First-principles data

chalcopyrite AgGaSe2 / r2SCAN+rVV10 / net moment: 0.0 μB per atom
monoclinic Ca2ZnAsN [P21/m, no. 11] / r2SCAN+rVV10 / net moment: 0.0 μB per atom
orthorhombic GeS2F12 [Pnnm, no. 58] / r2SCAN+rVV10 / net moment: 0.0 μB per atom
orthorhombic intermetallic Sc6MgIr5 [Immm, no. 71] / r²SCAN / net moment: 0.0 μB per atom